Computed values

- antiperovskite Sc3InN: PET-OMat-S (machine-learned potential) formation energy per atom -1.15 eV/atom
- LaZrSbO6 (P312): WC (remark: doubtful: it includes the strain energy of another functional's geometry) formation energy per atom -2.68 eV/atom
- MgSn (Pm-3m, #221): DFT-PBEsol formation energy per atom -0.13 eV/atom
- MgZnTe2O8 (P2, #3): DFT-PBEsol formation energy per atom -1.47 eV/atom